{"compound": "RhPtAg", "space_group": "P2/m", "system": "periodic 1/1 multilayer", "method": "r2SCAN", "D_calc [g/cm³]": 14.69, "average nearest-neighbor distance [Å]": 2.716, "unit-cell parameter a [Å]": 4.775, "cell parameter along the b axis [Å]": 2.753, "length of lattice vector c [Å]": 6.978, "angle between the a and c axes of the conventional cell [degrees]": 90.28}
{"compound": "ordered CuIn₀.₅Al₀.₅STe₀.₅Se₀.₅", "space_group": "P1", "system": "periodic 1/1 multilayer", "method": "r2SCAN", "D_calc [g/cm³]": 4.957, "average nearest-neighbor distance [Å]": 2.366, "unit-cell parameter a [Å]": 5.645, "cell parameter along the b axis [Å]": 5.672, "length of lattice vector c [Å]": 6.881, "mean interatomic distance between selenium and its 4 nearest neighbouring atoms [Å]": 2.496}
{"compound": "Ag₂AlFeCl₆I₂", "space_group": "P1", "system": "periodic 2/2 multilayer", "method": "r2SCAN", "D_calc [g/cm³]": 3.349, "average nearest-neighbor distance [Å]": 2.308, "unit-cell parameter a [Å]": 5.848, "cell parameter along the b axis [Å]": 6.010, "length of lattice vector c [Å]": 21.73, "mean interatomic distance between iron and its 3 nearest neighbouring atoms [Å]": 2.205}
{"compound": "VWBC", "space_group": "Pmn2₁", "system": "periodic 1/1 multilayer", "method": "r2SCAN", "D_calc [g/cm³]": 10.26, "average nearest-neighbor distance [Å]": 2.076, "unit-cell parameter a [Å]": 3.001, "cell parameter along the b axis [Å]": 5.819, "length of lattice vector c [Å]": 4.777, "mean interatomic distance between carbon and its 6 nearest neighbouring atoms [Å]": 2.155}
{"compound": "ScTiCuAl₃", "space_group": "P3m1", "system": "periodic 1/1 multilayer", "method": "r2SCAN", "D_calc [g/cm³]": 3.991, "average nearest-neighbor distance [Å]": 2.616, "unit-cell parameter a [Å]": 4.307, "length of lattice vector c [Å]": 6.145, "mean interatomic distance between scandium and its 14 nearest neighbouring atoms [Å]": 3.004, "mean interatomic distance between titanium and its 14 nearest neighbouring atoms [Å]": 2.892}
{"compound": "Ag2AlInSe4", "space_group": "P21", "system": "2 + 2 superlattice", "method": "r2SCAN", "D_calc [g/cm³]": 5.265, "average nearest-neighbor distance [Å]": 2.459, "unit-cell parameter a [Å]": 8.371, "cell parameter along the b axis [Å]": 5.962, "length of lattice vector c [Å]": 8.512, "angle between the a and c axes of the conventional cell [degrees]": 90.03}
{"compound": "Sc3BiSeS", "space_group": "Pmmn", "system": "2 + 2 superlattice", "method": "r2SCAN", "D_calc [g/cm³]": 5.772, "average nearest-neighbor distance [Å]": 2.655, "unit-cell parameter a [Å]": 5.628, "cell parameter along the b axis [Å]": 11.81, "length of lattice vector c [Å]": 7.875, "mean interatomic distance between sulfur and its 6 nearest neighbouring atoms [Å]": 2.680}
{"compound": "Fe₂CoAl₂Ga₂", "space_group": "Fmmm", "system": "periodic 1/1 multilayer", "method": "r2SCAN", "D_calc [g/cm³]": 6.752, "average nearest-neighbor distance [Å]": 2.436, "unit-cell parameter a [Å]": 5.688, "cell parameter along the b axis [Å]": 7.913, "length of lattice vector c [Å]": 7.957, "mean interatomic distance between aluminum and its 6 nearest neighbouring atoms [Å]": 2.442}